{"compound": "hafnium oxide (HfO2)", "space_group": "Pca2_1", "system": "Ta(Hf)-Mg(Hf) associate, most favourable atomic arrangement for each defect charge", "method": "HSE06 hybrid DFT", "remark": "the supercell may bias an open shell's anisotropy; not checked against measurements", "lowest principal value of the defect elastic dipole, q = -2, Fermi energy at the valence-band maximum (expansion positive) [eV]": -3.0, "intermediate principal double-force moment of the defect (elastic dipole, positive = expansive), charge -2, Fermi level at the top of the valence band [eV]": 3.2, "maximum principal elastic dipole, charge -2, EF − E_VBM = 0 (positive for expansion) [eV]": 6.3}
{"compound": "alpha-Al2O3", "space_group": "R-3c", "system": "interstitial Co, in the lowest form on its migration path", "method": "DFT (PBEsol)", "remark": "the supercell may bias an open shell's anisotropy; not checked against measurements", "lowest principal value of the defect elastic dipole, q = +3, Fermi energy at the valence-band maximum (expansion positive) [eV]": 6.3, "intermediate principal double-force moment of the defect (elastic dipole, positive = expansive), charge +3, Fermi level at the top of the valence band [eV]": 6.3, "maximum principal elastic dipole, charge +3, EF − E_VBM = 0 (positive for expansion) [eV]": 40.9}
{"compound": "3C-SiC", "space_group": "F-43m", "system": "V(Si)-Te(Si) associate, lowest-energy structure on the migration pathway", "method": "HSE06 hybrid DFT", "remark": "depends on the cell's size; not checked against measurements", "lowest eigenvalue of the elastic dipole tensor in charge state 0 (positive for lattice expansion) [eV]": -29.9, "intermediate principal elastic dipole component, charge 0 (sign convention: positive = expansive) [eV]": 5.4, "elastic dipole tensor, max. principal value (q = 0, > 0 for expansion) [eV]": 12.0}
{"compound": "wurtzite GaN", "space_group": "P6_3mc", "system": "H(i)-Mn(Ga) associate, most favourable atomic arrangement for each defect charge", "method": "HSE06 hybrid DFT", "remark": "not checked against measurements", "lowest principal value of the defect elastic dipole, q = +1, Fermi energy at the valence-band maximum (expansion positive) [eV]": 4.7, "intermediate principal double-force moment of the defect (elastic dipole, positive = expansive), charge +1, Fermi level at the top of the valence band [eV]": 10.8, "maximum principal elastic dipole, charge +1, EF − E_VBM = 0 (positive for expansion) [eV]": 12.2}